r²SCAN gives Os migration by the interstitial mechanism in WN (space group Pm-3m) (remark: not checked against measurements; a lower, disordered structure isn't counted) an energy of the true interstitial relative to the lowest-energy configuration, in which it occupies a host site of 0.25 eV.
r²SCAN gives interstitial copper diffusion in CoSi₂ (space group #225) (remark: not checked against measurements) an energy of the true interstitial relative to the lowest-energy configuration, in which it occupies a host site of 0.38 eV.